First-principles data

InGaZnO4 (amorphous, low density, 4.75 g/cm³), In atom (neighbours O at 2.06, 2.11, 2.17, 2.19 and 2.25 Å; nearest metal Zn at 2.99 Å; 4.74 Å from the defect) at an O vacancy (charge +1; the missing O was bonded to 2 In and 1 Ga; nearest metals Ga at 1.8 Å, In at 2.3 Å, In at 2.6 Å, Zn at 2.7 Å and Ga at 3.1 Å) | LAK on r²SCAN geometries (remark: not checked against measurements; a learned potential made the glass; the isotropic part lacks core polarization; this form is never the stable one in HSE06) | isotropic ¹¹⁵In hyperfine coupling 67.0 MHz | principal ¹¹⁵In hyperfine value (smallest in size) 64.9 MHz | principal ¹¹⁵In hyperfine value (middle in size) 65.1 MHz | principal ¹¹⁵In hyperfine value (largest in size) 71.0 MHz